DFT results

Ga₂Hg₂Pt₂Rh (001) (I4/mmm) was studied in PBEsol, where its surface formation energy equals 0.6 J m-2.

Within r2SCAN, the (103) surface of Sc3C2 (Fddd) is found to have a surface formation energy of 1.2 J m-2.

Within r2SCAN, the (101) surface of TlIn18Sb5S36 (Pm) is found to have a surface formation energy of 0.1 J m-2.

The (101) surface of Ba2PdH4 (I4/mmm) was studied in r2SCAN+rVV10 (remark: perhaps lowered by a distortion), where its surface formation energy equals 0.7 J m-2.

TaTi₂C₂N (0001) (P6₃/mmc) was studied in r2SCAN, where its surface formation energy equals 2.7 J m-2.

Pa₂Ba₂O₇ (311) (Fd3̄m) was studied in r2SCAN+rVV10 (remark: may be polar), where its surface formation energy equals 1.6 J m-2.

The (001) surface of Ca4In7RhO16 (Pm) was studied in r2SCAN, where its surface formation energy equals 1.2 J m-2.

Within r2SCAN, TaAlCa₂O₆ (101̄7) (R3) is found to have a surface formation energy of 1.1 J m-2.

The (111) surface of K2PbSnCl6 (P21/c) was studied in r2SCAN+rVV10, where its surface formation energy equals 0.2 J m-2.

Ir₅Ge₂B (112) (I4/mcm) was studied in r2SCAN (remark: perhaps lowered by a distortion), where its surface formation energy equals 0.6 J m-2.

In₁₄Mg₉GeS₃₂ (0001) (R3m) was studied in r2SCAN (remark: may be polar), where its surface formation energy equals 0.6 J m-2.

NiMg₆Li (101) (I4/mmm) (no spin) was studied in r2SCAN, where its surface formation energy equals 0.9 J m-2.

Within r2SCAN+rVV10, AlHgSiAs₃ (001) (C222) is found to have a surface formation energy of 0.6 J m-2.

Within r2SCAN, Sc₂BO (150) (Cmcm) is found to have a surface formation energy of 1.6 J m-2.

InPt (510) (C2/m) was studied in r2SCAN, where its surface formation energy equals 1.1 J m-2.

Within r2SCAN, CuAu-ordered AlInAs₂ (112) (P4̄m2) is found to have a surface formation energy of 0.7 J m-2.

Within r2SCAN, Al₂Hf₇C₅ (011̄5) (R3̄m) is found to have a surface formation energy of 2.3 J m-2.

CaFe2O4-type La₂BaO₄ (101) was studied in r2SCAN, where its surface formation energy equals 0.9 J m-2.

LiCa₃ZnP₃O₁₂ (021) (Cc) was studied in r2SCAN, where its surface formation energy equals 0.7 J m-2.

HfNa₂TeO₆ (001) (P2₁/c) was studied in r2SCAN, where its surface formation energy equals 1.4 J m-2.

Mo₂Mg₃O₉ (103) (Pnma) was studied in r2SCAN (remark: perhaps lowered by a distortion), where its surface formation energy equals 0.6 J m-2.

Within r2SCAN+rVV10, InPt₂La₂ (221) (P4/mbm) is found to have a surface formation energy of 1.2 J m-2.

BeOsSi (113) (Fdd2) was studied in r2SCAN (remark: may be polar), where its surface formation energy equals 2.6 J m-2.

Within r2SCAN, the (11-20) surface of Ca3SnO (R-3m) is found to have a surface formation energy of 1.0 J m-2.